Computed values

PbCuPd$_{5}$Mn$_{3}$ in Pmm2, no. 25 | r2SCAN | volume 16 Å³ per atom
V$_{6}$Cu$_{2}$O$_{15}$ in P$\bar{1}$, no. 2 | r2SCAN (remark: the magnetic order is undecided) | net magnetic moment 0.0 μB per atom
ReW$_{3}$Si$_{8}$ in P4/mmm, no. 123 | r2SCAN | net magnetic moment 0.0 μB per atom
RuMgSi in P4/nmm, no. 129 | r2SCAN | calculated band gap 0.0 eV